First-principles data

SrCaSn2O6 (Pmma, orthorhombic), Pmma site ordering, fraction of unlike pairs = 33%
functional: LDA
energy per atom referenced to the Imm2 atomic arrangement: 3.746 meV/atom

BaPbTiSnO6 (Ama2, orthorhombic)
functional: HSEsol
remark: doubtful: it includes the strain energy of another functional's geometry
energy per atom referenced to the Imm2 atomic arrangement: 2.049 meV/atom

Al3PAs2 (Cc, monoclinic)
functional: r2SCAN
remark: doubtful: it includes the strain energy of another functional's geometry
energy per atom referenced to the Imm2 atomic arrangement: -0.448 meV/atom

Sr6SiGeO2 (Pmma, orthorhombic), Pmma site ordering, fraction of unlike pairs = 33%
functional: PBE
energy per atom referenced to the Imm2 atomic arrangement: -0.054 meV/atom

Sc3InAlN5 (C2/c, monoclinic)
functional: PBE
energy per atom referenced to the Imm2 atomic arrangement: -15.80 meV/atom

BaSrTi2O6 (Pmm2, orthorhombic)
functional: rigid-ion Morse (force field)
remark: doubtful
energy per atom referenced to the Imm2 atomic arrangement: -3.007 meV/atom

In2GaP3 (Cm, monoclinic), Cm ordered phase
functional: PBE
remark: doubtful: it includes the strain energy of another functional's geometry
energy per atom referenced to the Imm2 atomic arrangement: 7.622 meV/atom

CaAl2HfO6 (Pmma), Pmma order with 33% unlike pairs
functional: SevenNet-0 (machine-learned potential)
energy per atom referenced to the Imm2 atomic arrangement: 62.42 meV/atom